DFT results

monoclinic AgZnInSe₃ (space group Cm, No. 8) | r2SCAN+rVV10, averaged at 300 K | mean hole effective mass m_h*: 0.66 mₑ